Computed values

β-Si₃N₄(0001) with surface densities of 6.0 nm⁻² for OH and 6.0 nm⁻² for NH, ordered monolayer of the aminosilane C11H19NSi (O-H* + R-SiMe2(NMe2) → O-SiMe2R* + HNMe2, R = benzyl), 2 × 10¹⁴ molecules/cm², 1 per cell by BEEF-vdW on rev-vdW-DF2 geometries (remark: not checked against measurements; the uncoated surface has a lower, rebuilt form) → reaction energy per molecule (from the uncoated surface and the gas, negative if favourable) -1.22 eV
ZnO (zinc oxide) (space group P6₃mc), wurtzite, uniaxial strain perpendicular to the (10-10) plane, in-plane lattice parameters fixed by DFT-r2SCAN (remark: not checked against measurements) → ideal strength in uniaxial strain (first peak of the true stress) 25.8 GPa, engineering tensile strain at the peak stress 16.5 %, ratio of the ideal strength to the longitudinal modulus 0.122
N_O accompanied by added F near the interface of an a-SiO₂ layer on a-InGaZnO₄ (model #2), z = 1.5 Å into amorphous InGaZnO₄, with z = 0 at interface 1 by HISS (remark: one site in one model; the defect moves or rebonds away from this site; includes a wider rearrangement of the stack; an unsure charge correction; its depth differs with its charge; the same calculation in HSE06 missed its lab check) → transition level above valence band of amorphous InGaZnO4 (+4/+3) 2.27 eV, transition level above valence band of amorphous InGaZnO4 (+3/0) 2.28 eV
hydroxylated α-cristobalite SiO₂(101) with 4.9 single silanols per nm², reaction O-AlMe(OiPr)* + OH → O-Al(OH)(OiPr)* + Me (ligand's substitution by a radical; following O-H* + AlMe2(OiPr) → O-AlMe(OiPr)* + CH4; the grafted Al is bonded to one O and one OH of the surface), in-plane supercell area 1.63 nm² by HSE06-D3(BJ)//r²SCAN+rVV10 (remark: not checked against measurements) → reaction energy (from the separated reactants to the separated products) -1.89 eV, reaction energy (from the separated reactants to the adsorbed products, before desorption) -2.23 eV, desorption energy of the gaseous product 0.34 eV
bare monoclinic-phase HfO₂ (001) substrate, surface Hf atom (bonded to 5 O, and to O of the adsorbate; 0.8 Å below the adsorbate-free surface's top heavy atom) beside intact adsorbed CO2, 0.95 nm⁻² coverage by PBEsol ΔSCF on r²SCAN+rVV10 geometries (remark: its lab check passed, but had no case like this; the surface is metastable, as it has a lower form; its calibration, in a metal, may not carry over; less sure for a transition metal in a compound) → core-level Hf 4f7/2 binding energy (from the vacuum level of the adsorbate-free surface, calibrated to one measured line) 21.90 eV
Ta₂N (ditantalum nitride) (space group P-31m), sodium diffusion via vacancies, Ta-site substitutional–vacancy pair, vacancy also on the Ta site by DFT-r2SCAN → Bader charge of Na (in the lowest state) 0.78 e, magnetic moment of Na (in the lowest state) 0 μB, relaxation volume (in the lowest state) -3.2 Å³, shortest Na-N distance (in the lowest state) 2.22 Å
Br transfer from adsorbed SiBr₃N(CH₃)₂ to the Mo/Si-terminated tetragonal MoSi₂(110) surface to give SiBr₂N(CH₃)₂* and Br* by rev-vdW-DF2 (remark: not checked against measurements; an adsorbate has partly split) → reaction energy (each species adsorbed separately) -0.43 eV
second transition state in the aqueous oxidation of the Si-Ge bond of Si(OH)₂F-GeH₃ (a cluster model of SiGe) by HO₂⁻, 3 further explicit waters, etchant at 1 mol/L, multistep oxidation; at this point: Ge-O forms, Si-Ge breaks and O-O breaks by ωB97M-V/SMD//B3LYP-D4 → Si-Ge Wiberg bond order (bond to the leaving group) 0.58, intrinsic atomic orbital charge on the central Si 1.71 e, intrinsic atomic orbital charge on the leaving Ge 0.10 e
4H-silicon carbide, defect pair of aluminum at the silicon position and aluminum at the silicon position, Si(h)–Si(h) pair, M = 1 μB (q = -1), M = 0 μB (q = -2) by HISS (remark: the pair isn't bound at some charges; this method missed its lab check) → transition level above valence band (-1/-2) 1.02 eV, transition level below conduction band (-1/-2) 2.66 eV
Cu (copper) (space group Fm-3m), Sb solute atom at the (100) surface, unreconstructed vicinal (9 -1 1) surface, steps along [011], terrace width 11.4 Å, one Sb per 7.6 Å of step length, Sb substituting for a step-edge Cu atom by DFT-PBEsol (remark: converged only to about 0.04 eV) → change in the work function from the clean surface's 0.04 eV
ZrF₂* + H* → ZrF* + HF* at the Si-terminated (021) facet of ZrSi₂, Miller indices referred to axes c < a < b by optB88-vdW//rev-vdW-DF2 (remark: the same calculation in rev-vdW-DF2 missed its lab check; the saddle is only one stage's, and another may be higher; DFT didn't follow the whole path) → activation barrier from the separately adsorbed reactants 2.11 eV
the gas-phase ion-pair formation e⁻ + Zr(NCO)(NMe2)3 → Zr(NCO)(NMe2)2⁻ + NMe2⁺ (rearranged) + e⁻ by B2GP-PLYP-D3(BJ)//ωB97X-D3(BJ) (remark: not checked against measurements) → thermochemical threshold energy at 0 K 9.20 eV
reaction Cu(dmap)2* → Cu(CH3N(CH3)CH2C(CH3)O)(dmap)* + H* on Al-terminated θ-CuAl2(001) precovered with 15.9 Al per nm², 1.83 nm² cell, dmap: 1-dimethylamino-2-propoxide by rev-vdW-DF2 (remark: this method missed its lab check on clean surfaces' barriers; the clean surface was searched harder than the layer; it binds differently on the clean surface) → energy of the transition state less that on the clean surface, both relative to the gas 0.51 eV
PdSi (palladium monosilicide) (space group Pnma), freestanding nanowire (growth direction [010], diameter 0.99 nm), 18 atoms per unit cell, composition Pd₉Si₉, T = 300 K, transport along the wire axis by RPBE on rescaled r²SCAN geometries (remark: not checked against measurements) → ballistic conductance (Fermi level shifted by -0.2 eV) 6.09 G₀, ballistic conductance (Fermi level shifted by -0.1 eV) 5.36 G₀, ballistic conductance (Fermi level shifted by +0.1 eV) 3.63 G₀, ballistic conductance (Fermi level shifted by +0.2 eV) 5.59 G₀
clean Si(100) surface with the p(2×2) buckled-dimer reconstruction, one impact of a neutral 50 eV Ne atom, perpendicular incidence, nominal impact point 0.1 Å from the topmost Si, incidence axis 0.10 Å from Si in the top layer and 1.82 Å from Si 1.4 Å below that layer, T_s = 0 K by r²SCAN molecular dynamics (remark: the pseudopotentials make the closest collision's repulsion too low; the slab is thin for this impact; one trajectory, not a mean) → greatest depth of the Ne (below the host's highest atom, negative above it) -0.70 Å
a-InZnO (In:Zn = 1:5), O atom (neighbours Zn at 1.87 Å (which has 4 O), Zn at 1.89 Å (4 O), In at 2.02 Å (6 O); 2.35 Å from the defect) at an O vacancy holding two H (charge 0; as two H on metals; the missing O was bonded to 2 In and 2 Zn; nearest metals Zn at 2.1 Å, Zn at 2.1 Å, In at 2.2 Å, In at 2.8 Å and Zn at 3.2 Å) by LAK ΔSCF on r²SCAN geometries (remark: not checked against measurements; a learned potential made the glass) → core-level O 1s binding-energy shift (relative to its element's mean in the defect-free film) -0.83 eV